Formula	System	Functional	Remark	Result
oxygen vacancy near the a-ZrO2/a-Al2O3 interface	1.9 Å deep in a-Al2O3, measured from interface 1	r2SCAN	one site in one model; one charge is only metastable; includes a wider rearrangement of the stack; a lower structure may be missing; the same calculation in HSE06 missed its lab check	(+2/+1) charge transition level above the a-ZrO2 VBM 5.01 eV
an O vacancy near the interface of amorphous ZrO2 on amorphous SiO2	4.7 Å into the amorphous ZrO2 from interface 2, at a site bonded to 2 Zr	TASK	one site in one model; the glass itself may hold the carrier; includes a wider rearrangement of the stack; not converged with the cell's size; an unsure charge correction; a lower structure may be missing; the same calculation in HSE06 missed its lab check	(+2/0) charge transition level above the a-ZrO2 VBM 4.15 eV